First-principles data

DD-RSH-CAM run on rhombohedral BaTiO3 (R3m), Pt_Ba (remark: this charge state isn't settled) finished: distance from the Pt atom to its nearest neighbour, O (charge +6) = 1.93 Å, displacement of the Pt atom from the lattice site (charge +6) = 1.03 Å, distance from the Pt atom to its nearest neighbour, O (charge +5) = 1.93 Å, displacement of the Pt atom from the lattice site (charge +5) = 1.05 Å, distance from the Pt atom to its nearest neighbour, O (charge +2) = 1.87 Å, displacement of the Pt atom from the lattice site (charge +2) = 1.00 Å
DD-RSH-CAM run on ordered Hf0.5Zr0.5O2 (P2_1), Pt_Hf, alloy with ordered site occupancies finished: distance from the Pt atom to its nearest neighbour, O (charge +2) = 1.94 Å, displacement of the Pt atom from the lattice site (charge +2) = 0.40 Å, distance from the Pt atom to its nearest neighbour, O (charge +1) = 1.96 Å, displacement of the Pt atom from the lattice site (charge +1) = 0.38 Å, distance from the Pt atom to its nearest neighbour, O (charge 0) = 1.98 Å, displacement of the Pt atom from the lattice site (charge 0) = 0.34 Å
DD-RSH-CAM run on macedonite (PbTiO3), Pt_i (remark: this charge state isn't settled) finished: distance from the Pt atom to its nearest neighbour, O (charge +4) = 2.00 Å, distance from the Pt atom to its nearest neighbour, O (charge +2) = 2.00 Å
r2SCAN meta-GGA run on α-quartz GeO2 (P3121), Pt on Ge's site (remark: this charge state isn't settled) finished: distance from the Pt atom to its nearest neighbour, O (charge +2) = 1.87 Å, displacement of the Pt atom from the lattice site (charge +2) = 1.12 Å, distance from the Pt atom to its nearest neighbour, O (charge +1) = 1.86 Å, displacement of the Pt atom from the lattice site (charge +1) = 0.28 Å
DD-RSH-CAM run on lead zirconium titanium oxide (Pb2ZrTiO6) (R3m), Pt_Pb, 3a site, CN = 9 (O), d_avg = 2.77 Å finished: distance from the Pt atom to its nearest neighbour, O (charge +4) = 1.90 Å, displacement of the Pt atom from the lattice site (charge +4) = 1.62 Å, distance from the Pt atom to its nearest neighbour, O (charge +2) = 1.99 Å, displacement of the Pt atom from the lattice site (charge +2) = 1.96 Å, distance from the Pt atom to its nearest neighbour, O (charge 0) = 2.02 Å, displacement of the Pt atom from the lattice site (charge 0) = 1.52 Å
DD-RSH-CAM run on rhombohedral LaAlO3 (R-3c), Pt on La's site finished: distance from the Pt atom to its nearest neighbour, O (charge -1) = 2.08 Å, displacement of the Pt atom from the lattice site (charge -1) = 0.79 Å, distance from the Pt atom to its nearest neighbour, O (charge -2) = 2.25 Å, displacement of the Pt atom from the lattice site (charge -2) = 0.51 Å, distance from the Pt atom to its nearest neighbour, O (charge -3) = 2.65 Å, displacement of the Pt atom from the lattice site (charge -3) = 0.06 Å